First-principles data

Al4Zn9Ba [I4/mcm] | DFT (r2SCAN) | mean net atomic charge of Ba from Bader analysis 1.19 e | mean net atomic charge of Zn from Bader analysis -0.47 e | mean net atomic charge of Al from Bader analysis 0.75 e
Be2B24C [C222] | DFT (r2SCAN) | mean net atomic charge of Be from Bader analysis 1.70 e | mean net atomic charge of B from Bader analysis -0.03 e | mean net atomic charge of C from Bader analysis -2.58 e
Sn4Ca3Te8 [C2/m] | r²SCAN+rVV10 | mean net atomic charge of Ca from Bader analysis 1.46 e | mean net atomic charge of Sn from Bader analysis 0.77 e | mean net atomic charge of Te from Bader analysis -0.93 e
Ti2NbMo [Cmcm] | DFT (r2SCAN) | mean net atomic charge of Ti from Bader analysis 0.81 e | mean net atomic charge of Nb from Bader analysis -0.46 e | mean net atomic charge of Mo from Bader analysis -1.16 e